DFT results

## α-alumina, complex of C at the O position and Mg at the Al position, charge -1, spin 1, about C1 symmetry, nucleus: Al with 5 O at 1.87 to 2.01 Å and 1 C at 1.90 Å, 1.9 Å from the atom with the most spin
HSE06 results
²⁷Al quadrupolar coupling constant: -13.9 MHz
asymmetry parameter of the electric-field-gradient (EFG) tensor: 0.10
net spin within the atom's Voronoi cell: 0.013 electrons
s-projected spin magnetization within the atom's PAW sphere: -0.006 electrons
p contribution to the site's PAW-sphere spin magnetisation: -0.004 electrons
atomic d spin population ρd (PAW sphere): 0.007 electrons

## wurtzite AlN (P63mc), Ca on Al's site next to Sc on Al's site, charge 0, spin 1/2, about C1 symmetry, nucleus: Al with 4 N at 1.86 to 1.90 Å, 1.9 Å from the atom with the most spin
HSE06 results
²⁷Al quadrupolar coupling constant: 6.42 MHz
asymmetry parameter of the electric-field-gradient (EFG) tensor: 0.68
net spin within the atom's Voronoi cell: -0.004 electrons
s-projected spin magnetization within the atom's PAW sphere: -0.003 electrons
p contribution to the site's PAW-sphere spin magnetisation: -0.006 electrons
atomic d spin population ρd (PAW sphere): 0.003 electrons